Computed values

- GaN (gallium mononitride), vacancy-oxygen pair (VGa–ON), charge -1, spin 1/2, about C1 symmetry, nucleus: Ga with 4 N at 1.92 to 1.95 Å, 1.92 Å from the atom with the most spin: HSE ⁶⁹Ga quadrupole coupling constant 11.1 MHz, asymmetry parameter η 0.47, Voronoi spin population of the atom -0.004 electrons, s-projected spin magnetization within the atom's PAW sphere -0.006 electrons, site-projected net spin of p character (PAW sphere) -0.011 electrons, d-projected spin magnetization within the atom's PAW sphere 0.009 electrons